First-principles data

## the gas-phase protolysis HfI4 + CH3CH(CH3)OH → Hf(CH3CH(CH3)O)I3 + HI
ωB97X-D3(BJ) results
first reactant's reacting Hf–I bond length: 2.64 Å
Mayer's bond order for the reacting hafnium-iodine bond in the first-listed reactant: 1.26
Hf Hirshfeld charge (first reactant): 0.39 e
H–O interatomic distance for the bond undergoing reaction in the second reactant: 0.96 Å
MBO(H–O) for the reacting bond in the second reactant: 0.98